Calculated properties

Compound  Space group  Method  Real part of the relative permittivity at 633 nm  Imaginary part of the dielectric function at 633 nm
TbPt2Si2  I4/mmm, #139  r2SCAN  -2.9  12